1. WVS₃Te (Pmn2₁): PBE+D3(BJ) volume 19 Å³ per atom
2. LaYAl₂O₆ (Fm-3m): TPSS (remark: doubtful: it includes the strain energy of another functional's geometry) energy of formation -3.4 eV per atom